crystal; case; functional; remark; infrared intensity (per cell, field normal to the surface) [km/mol]
α-cristobalite SiO2(101) with 4.9 single silanols per nm²; "band of the bend of CH bonded to two C and Hf (mixed with the C-C stretch of CH bonded to two C and Hf; the 2nd highest in wavenumber of 5 such; 2 modes per cell) at the reacting site before the step O-Hf(C5H5)(OH)2* + H2O → O-Hf(OH)3* + CpH (earlier: HfCp(NMe2)3 binds at O-H and loses NMe2 as HNMe2, then H2O replaces the grafted group's NMe2 with OH, releasing HNMe2 (twice)), 1.6 nm² cell"; rev-vdW-DF2; not checked against measurements; 4.8